SnGe5Se6 (Pm) was studied in PET-MAD-S 1.6 (machine-learned potential), where its polycrystalline shear modulus in the Voigt-Reuss-Hill approximation equals 19.70 GPa and its Young's modulus E in the Hill approximation equals 48.67 GPa.
Within DFT (PBEsol), MgB2TiO6 (R-3) is found to have a formation energy of -2.78 eV/atom.